Calculated properties

[HISS] Ga-site vacancy close to the Al2O3/In0.5Ga0.5As(110) interface, 5.0 Å deep in In0.5Ga0.5As, measured from interface 1 (upper (110) face of In0.5Ga0.5As against Al2O3), 4 As neighbours (remark: one site in one model; a metastable level in HSE06; includes a wider rearrangement of the stack; not converged with the cell's size; the same calculation in HSE06 missed its lab check): transition level above valence band of In0.5Ga0.5As (-2/-3) = 0.57 eV